Calculated properties

Crystal, Symmetry, Method, V/N [Å³/atom]
monoclinic PdNiGeSi, Pm, r2SCAN meta-GGA, 14.0